compound	space group	system	theory	remark	result
HfZrTi2O8	C222	+3% uniaxial strain along [010]	hybrid DFT (HSE06)	-	calculated smallest direct gap 3.858 eV
trigonal Sc₂GaN₃	P3̄m1	-	PW91	-	calculated smallest direct gap 2.018 eV
tetragonal Pb₂BiNbO₆	P4/mmm	-	MS2	-	electronic density of states near the Fermi level (within about 0.2 eV) 0.194 states/eV per atom
tetragonal CsLiTeO₄	I4̄	-	DFT (PBE)	-	wavenumber of the lowest-lying optical phonon at the Brillouin zone centre (negative if imaginary) 61.52 cm^-1; average ε∞ 2.603
ScMnO3	P63/mmc	-	DFT (r2SCAN)	doubtful: it includes the strain energy of another functional's geometry	E_f -3.0 eV per atom
trigonal Hf₃TaSe₇Te	P3m1	-3% uniaxial strain along [0001]	rVV10	-	electronic density of states near the Fermi level (within about 0.4 eV) 0.295 states/eV per atom; strain energy per atom 3.522 meV atom⁻¹; σ_uniaxial (tensile > 0) -1.541 GPa
In3GaP4	P-43m	-	DFT (PBE)	-	atomic volume 25 Å³/atom
WMo2N3	P-3m1	-0.8% biaxial strain in the (0001) plane	DFT (PBEsol)	-	electronic density of states near the Fermi level (within about 0.4 eV) 0.458 states/eV per atom; strain energy per atom 3.063 meV atom⁻¹; average in-plane stress (tensile positive) -5.739 GPa
rhombohedral W₃Mo₃Co₇	R3m	+3% uniaxial strain along [0001]	DFT-LDA	-	calculated E_gap 0.0 eV
monoclinic ordered GeS₀.₇₅Se₁.₂₅	C2	+2% biaxial strain in the (001) plane	optB88-vdW	doubtful	average electron effective mass 0.83 m0
monoclinic Ca₃HgCu₂O₆	P2/m	-	DFT-LDA	-	E_f -2.0 eV per atom
rhombohedral Zn₂ScAl₃O₈	R3̄m	-	DFT (PBEsol)	-	E_f -2.7 eV per atom